DFT results

tetragonal SnPb₄S₄Te in I4mm, tetragonal, -0.5% uniaxial strain along [100]
functional: r²SCAN
strain energy: 0.119 meV per atom
uniaxial stress (tension positive): -0.260 GPa

FeB-type titanium monoboride, +2.4% biaxial strain in the (010) plane
functional: CHGNet 0.3.0 (machine-learned potential)
strain energy: 8.265 meV per atom
average in-plane normal stress (+ tensile, − compressive): 4.964 GPa

Hf3ZrNi4Ga2Sb2 in C2, +2.4% uniaxial strain along [001]
functional: r²SCAN
strain energy: 6.535 meV per atom
uniaxial stress (tension positive): 4.923 GPa

cubic Cu₇ScO₁₂ in Im3̄, cubic, +1.5% biaxial strain in the (110) plane
functional: SevenNet-l3i5 (machine-learned potential)
strain energy: 3.191 meV per atom
average in-plane normal stress (+ tensile, − compressive): 3.480 GPa

Ba2SrIn2As4 in C2/m, +2.4% biaxial strain in the (001) plane, other dimensions held
functional: GGA-PBEsol
strain energy: 9.472 meV per atom
average in-plane normal stress (+ tensile, − compressive): 2.107 GPa

monoclinic AlNiLa in C2/m, monoclinic, +2.25% shear strain between [010] and [100]
functional: SevenNet-l3i5 (machine-learned potential)
strain energy: 1.162 meV per atom
τ_shear: 0.785 GPa

orthorhombic AlGaS₃ in Cmc2₁, orthorhombic, -2.25% biaxial strain in the (010) plane
functional: rev-vdW-DF2
strain energy: 11.94 meV per atom
average in-plane normal stress (+ tensile, − compressive): -4.327 GPa

Fe5Co2Pd in I-4m2, +1.5% biaxial strain in the (001) plane, other dimensions held
functional: SevenNet-0 (machine-learned potential)
remark: doubtful: it relaxed to a cell whose proportions differ from the given one's by over 8%
strain energy: 5.752 meV per atom
average in-plane normal stress (+ tensile, − compressive): 5.095 GPa